DFT (PBEsol) run on hydroxylated α-cristobalite SiO2(101) (single silanols, 4.9 OH/nm²), band of the symmetric C-H stretch of CH3 bonded to N (4 modes per cell) at the reacting site after the step O-SiMe3* + SiH(NMe2)3 → O-SiH(NMe2)2* + SiMe3(NMe2) (earlier: SiMe3(NMe2) binds at O-H and loses NMe2 as HNMe2), slab model with a cell area of 1.6 nm² (remark: the product may have lower forms) finished: average length of the stretching bonds = 1.108 Å